Co(Me-amd)2 adsorbed on Al/Co-terminated CoAl(110), Me-amd: N,N'-dimethylacetamidinate by rev-vdW-DF2 -> d_min(Co–Al), adsorbate Co to surface Al 2.36 Å, d_min(N–Co), adsorbate N to surface Co 2.02 Å, Co–N bond length in the adsorbate 2.02 Å, maximum C-N bond length within the adsorbate 1.48 Å, Co–C bond length in the adsorbate 1.99 Å, length of the C–C bond in the adsorbed state 1.51 Å